Computed values

orthorhombic La<sub>2</sub>Zn<sub>2</sub>O<sub>5</sub> (Pnma), (001) surface, 2 O termination above 2 O, O and Zn, from the bulk band edges by DFT-HSE06 -> E<sub>vac</sub> − E<sub>CBM</sub> 1.78 eV
KBiS2 (R-3m), N on S's site by r2SCAN+rVV10 with HSE06 band edges (remark: further charges may be stable) -> number of singly occupied orbitals in the +3 charge state 2, number of singly occupied orbitals in the -1 charge state 0.00
Ga2Ti7O6 (C2/m), Ga and Ti on each other's sites, charge: 0 by DFT-r2SCAN -> site-exchange energy for two neighboring atoms 3.84 eV
MgTa2Ir3Sb3 (Cc), Mg vacancy, in the growth that favours it most by r2SCAN with HSE06 band edges -> E<sub>form</sub> (E<sub>F</sub> at midgap) 0.65 eV
rhombohedral HfNb<sub>3</sub>O<sub>6</sub> (R-3), (11-20) surface, O termination above O (out of NbO<sub>2</sub>), NbO (out of NbO<sub>2</sub>) and NbO, from the bulk band edges by DFT-HSE06 -> E<sub>vac</sub> − E<sub>CBM</sub> 3.59 eV
orthorhombic WMoSe<sub>4</sub> (Cmm2), nickel incorporated on the tungsten sublattice (NiW) by DFT-HSE06 -> (-/2-) thermodynamic transition level above the valence band edge 1.23 eV, (-/2-) thermodynamic transition level below the conduction band edge 0.27 eV, (2-/3-) thermodynamic transition level above the valence band edge 1.37 eV, (2-/3-) thermodynamic transition level below the conduction band edge 0.13 eV
Gd2CoGe2 (C2/m), (100) surface, ending in half a plane of Gd2Ge2 over Ge by DFT-r2SCAN -> surface relaxation Δz of the outer Gd atoms (relative to the slab center, outward positive) -0.12 Å, surface relaxation Δz of the outer Ge atoms (relative to the slab center, outward positive) -0.20 Å
cubic Cr (Pm-3n), (100) surface, half a plane of Cr termination above 3 Cr by DFT-r2SCAN -> average surface stress (f<sub>xx</sub> + f<sub>yy</sub>)/2 (positive in tension) 3.1 N/m
triclinic CaZrGeO<sub>5</sub> (P-1), nitrogen incorporated on the oxygen sublattice (NO), site 2i at 0.31 0.89 0.63 by DFT-HSE06 (remark: further charges may be stable) -> (0/-) thermodynamic transition level above the valence band edge 2.30 eV, (0/-) thermodynamic transition level below the conduction band edge 3.37 eV
monoclinic Sr<sub>2</sub>InNbO<sub>6</sub> (P2<sub>1</sub>/c), lithium incorporated on the strontium sublattice (LiSr) by r2SCAN with HSE06 band edges -> number of singly occupied orbitals in the +1 charge state 0.00, number of singly occupied orbitals in the 0 charge state 1, number of singly occupied orbitals in the -1 charge state 0.00
rhombohedral TlYbS<sub>2</sub> (R-3m), (0001) surface, half a plane of Tl termination above S by DFT-r2SCAN -> average surface stress (f<sub>xx</sub> + f<sub>yy</sub>)/2 (positive in tension) 0.3 N/m
tetragonal Pt<sub>2</sub>PdSn (P4/mmm), (100) surface, PtSn termination above PtPd by DFT-r2SCAN -> vacuum work function 4.58 eV